{"compound": "In2Ga2AsSb3", "space_group": "Pmm2", "method": "PBEsol0", "volume [Å3/atom]": 29.2}
{"compound": "CdPbF6", "space_group": "R-3", "method": "DFT-PBEsol", "volume [Å3/atom]": 16.3}
{"compound": "YHOSe", "space_group": "#11", "method": "hybrid DFT (HSE06)", "volume [Å3/atom]": 16.8}
{"compound": "Ba2SrZn2", "space_group": "P-3m1", "method": "DFT-PBEsol", "volume [Å3/atom]": 36.0}
{"compound": "B3 BeTe", "method": "PET-MAD-S 1.6 (machine-learned potential)", "volume [Å3/atom]": 22.7}
{"compound": "TiSi3C4", "space_group": "#115", "system": "at p = 8 GPa", "method": "PET-OMat-S (machine-learned potential)", "volume [Å3/atom]": 10.8}
{"compound": "InGeO3", "space_group": "P-31m", "method": "rVV10", "volume [Å3/atom]": 15.3}
{"compound": "CaCuAs", "space_group": "#194", "method": "HISS", "volume [Å3/atom]": 20.0}